1. AgNaTe in Cmme, orthorhombic: DFT-PBEsol (remark: without LO-TO splitting) top zone-centre optical mode 206 cm-1
2. AlPdZn₂ in P6₃/mmc, hexagonal: PET-OMat-S (machine-learned potential) (remark: without LO-TO splitting) top zone-centre optical mode 317 cm-1
3. AlIn₄N₃P₂ in Cm, monoclinic: PET-OMAD-S (machine-learned potential) (remark: without LO-TO splitting) top zone-centre optical mode 648 cm-1
4. Ru5Co3PtNi in P4mm: MACE-MPA-0 (machine-learned potential) (remark: without LO-TO splitting) top zone-centre optical mode 214 cm-1
5. Hf3Ni3Ge2Si in P-62m: PET-OMat-S (machine-learned potential) (remark: without LO-TO splitting) top zone-centre optical mode 301 cm-1
6. C₁₀H₈N₂S in P1̄, triclinic, at a pressure of 4.5 GPa: HSE06+D3(BJ) (remark: without LO-TO splitting) top zone-centre optical mode 3299 cm-1
7. AlCaSSb in R3m, rhombohedral: PET-OMat-S (machine-learned potential) (remark: without LO-TO splitting) top zone-centre optical mode 368 cm-1
8. Co₂Fe₃Ni₆Pd in Pm, monoclinic: EAM (force field) (remark: without LO-TO splitting) top zone-centre optical mode 299 cm-1
9. In4Ga3AlP8 in P-4m2: PET-OMat-S (machine-learned potential) (remark: without LO-TO splitting) top zone-centre optical mode 421 cm-1
10. O₈Se₂SrTl₂ in R3̄m, rhombohedral: SevenNet-0 (machine-learned potential) (remark: without LO-TO splitting) top zone-centre optical mode 831 cm-1
11. Mn₆Zn₇ in R3̄m, rhombohedral: MACE-MPA-0 (machine-learned potential) (remark: not the ground state; without LO-TO splitting) top zone-centre optical mode 317 cm-1
12. Au₄La₃Sn₄Y in C2/m, monoclinic: PET-OMat-S (machine-learned potential) (remark: without LO-TO splitting) top zone-centre optical mode 165 cm-1